- zinc-blende GaAs (F-43m), Ga on As's site next to Zn on Ga's site, charge 0, spin 1/2, about Cs symmetry: DD-PBE0 on HSE06 geometries (remark: probably depends on the cell's size) total arsenic spin population 0.47 electrons, total gallium spin population 0.52 electrons, total zinc spin population 0.00 electrons
- rutile GeO2 (P42/mnm), As on Ge's site next to a vacancy of O, charge 0, spin 1/2, about Cs symmetry: PBEsol on HSE06 geometries (remark: this charge is never the stable one) total arsenic spin population 0.09 electrons, total germanium spin population 0.41 electrons, total oxygen spin population 0.50 electrons